{"compound": "tetragonal Ca₂CdN₂ (1 1 0) surface", "space_group": "I4/mmm, #139", "method": "r2SCAN+rVV10", "ionization energy [eV]": 3.66}
{"compound": "monoclinic C₂H₆N₄S₂ (1 1 1) surface", "space_group": "C2/c, #15", "method": "r2SCAN+rVV10", "ionization energy [eV]": 5.68}
{"compound": "CuGaTeSe", "space_group": "Cc", "system": "(010) surface", "method": "r2SCAN meta-GGA", "ionization energy [eV]": 5.07}
{"compound": "Ba3CaSn2O6", "space_group": "P-3m1", "system": "(0001) surface", "method": "r2SCAN meta-GGA", "ionization energy [eV]": 3.62}
{"compound": "BeGeN2", "space_group": "Pmc21", "system": "(010) surface", "method": "r2SCAN meta-GGA", "ionization energy [eV]": 6.44}
{"compound": "spinel MnSc₂Se₄ (1 0 0) surface", "method": "r2SCAN meta-GGA", "ionization energy [eV]": 5.83}
{"compound": "rhombohedral ordered Sr₀.₂₅Ca₀.₇₅O (011̄8) surface", "space_group": "R3̄m, #166", "method": "r2SCAN meta-GGA", "ionization energy [eV]": 4.06}
{"compound": "rhombohedral As₂O₈PbSr₂ (101̄1) surface", "space_group": "R3̄m, #166", "method": "r2SCAN meta-GGA", "ionization energy [eV]": 5.24}